KCaBrI2 (space group P21/m)
functional: HSE
remark: doubtful: it relaxed to a cell whose proportions differ from the given one's by over 8%
calculated VBM–CBM gap: 5.15 eV